Ca3Pd4P4 (calcium palladium phosphide) (Immm, No. 71) | DFT (r2SCAN) (remark: metallic, and in good metals electrons carry most of the heat) | bulk over shear modulus: 2.39 | longitudinal sound speed: 5.37 km/s | transverse sound speed: 2.78 km/s | mean sound speed: 3.12 km/s | Debye temperature: 352 K | minimum lattice thermal conductivity: 0.88 W/(m K)
Na2UO4 (sodium uranium oxide) (Cmmm, No. 65) | DFT (r2SCAN) | elastic constant (C11): 37.9 GPa | elastic constant (C12): 25.0 GPa | elastic constant (C13): 11.5 GPa | elastic constant (C22): 67.2 GPa | elastic constant (C23): 36.3 GPa | elastic constant (C33): 247 GPa